Simulation summary

formula & symmetry & system & method & remark & result \\
\hline
BN & F4̄3m & inclusion of four hexagonally stacked layers on (111), two interfaces together, periodic repeat of 52 Å & HSE06 on r2SCAN geometries & not checked against measurements & calculated band gap of the perfect crystal 5.789 eV \\
loss of one O atom from adsorbed CH₃CCHC(CH₃)O to the surface, forming CH₃CCHCCH₃* and O*, on Al-terminated CuAl₂(001) (θ phase) & - & - & RPBE//rev-vdW-DF2 & not checked against measurements & reaction energy relative to isolated adsorbed species, without coadsorbate interactions -1.22 eV \\